Calculated properties

SrO3 (Aea2), (100) surface, 8.8 Å film by HSE06 → nearest-neighbor distance averaged over all atoms 1.691 Å, z_max − z_min of the slab's atomic positions 7.364 Å, min. internuclear distance 1.420 Å
TaW₂S₄Se₂ (Cm), free-standing 2D crystal, 2 layers by SCAN+rVV10 (remark: doubtful) → workfunction 5.54 eV